Simulation summary

1. ordered Hf0.25Ti0.75Si (Pm), -1% (001) biaxial strain: PET-OMat-S (machine-learned potential) E_strain 2.633 meV atom⁻¹, average in-plane stress (tensile positive) -2.731 GPa
2. Al1 Ga1 N1 P1 (P3m1), (0001) biaxial strain, ε∥ = +1.6%, ε⊥ = 0: r²SCAN E_strain 6.558 meV atom⁻¹, average in-plane stress (tensile positive) 4.150 GPa
3. WC-type NbN (P-6m2), -1.5% (0001) biaxial strain: PET-MAD-S 1.6 (machine-learned potential) E_strain 8.965 meV atom⁻¹, average in-plane stress (tensile positive) -8.845 GPa
4. Ga2BAs3 (P3m1), +3.6% biaxial strain in the (10-10) plane: GGA-PBE E_strain 24.93 meV atom⁻¹, average in-plane stress (tensile positive) 5.208 GPa
5. tetragonal CaTiO3 (I4/mcm), uniaxially strained by +2.25% along [100]: GGA-PBE E_strain 3.932 meV atom⁻¹, uniaxial stress (tension positive) 4.935 GPa
6. monoclinic ZrO2 (P2_1/c), (001) biaxial strain, ε∥ = +2.25%, ε⊥ = 0: GGA-PBE E_strain 16.52 meV atom⁻¹, average in-plane stress (tensile positive) 9.486 GPa
7. PbSnSSe (Pmm2), -3% uniaxial strain along [001]: PET-OMat-S (machine-learned potential) E_strain 2.437 meV atom⁻¹, uniaxial stress (tension positive) -0.941 GPa
8. MgCuO2 (P-6m2), +2% biaxial strain in the (0001) plane, other dimensions held: r²SCAN (remark: doubtful: the k-mesh, or the interpolation on it, may be too coarse) E_strain 7.573 meV atom⁻¹
9. O8 Sn3 Ti1 (Immm), uniaxially strained by -4.5% along [100]: GGA-PBE E_strain 25.10 meV atom⁻¹, uniaxial stress (tension positive) -15.02 GPa
10. As1 In6 P5 (C222), -2.4% (001) biaxial strain: GGA-PBE E_strain 8.384 meV atom⁻¹, average in-plane stress (tensile positive) -2.124 GPa
11. Ge4 Ni3 Pd1 (Pm), uniaxially strained by +2% along [010]: SevenNet-0 (machine-learned potential) E_strain 0.516 meV atom⁻¹, uniaxial stress (tension positive) 0.619 GPa
12. Hg1 N2 Si1 (P3m1), +2.4% (11-20) biaxial strain: MACE-MPA-0 (machine-learned potential) E_strain 14.84 meV atom⁻¹, average in-plane stress (tensile positive) 7.743 GPa
13. tetragonal PbTiO3 (P4mm), (001) biaxial strain, ε∥ = -3.6%, ε⊥ = 0: TPSS E_strain 47.25 meV atom⁻¹, average in-plane stress (tensile positive) -17.65 GPa
14. Ge1 Pd6 Si2 (P-6), -3% (0001) biaxial strain: GGA-PBE E_strain 13.13 meV atom⁻¹, average in-plane stress (tensile positive) -4.679 GPa
15. Hf1 N8 Si5 (Pm), +2.4% (001) biaxial strain: PET-MAD-S 1.6+D3(BJ) (machine-learned potential) E_strain 14.22 meV atom⁻¹, average in-plane stress (tensile positive) 8.054 GPa
16. Li1 Pt2 Sn1 (P6_3/mmc), +0.75% (0001) biaxial strain: r²SCAN E_strain 1.431 meV atom⁻¹, average in-plane stress (tensile positive) 1.670 GPa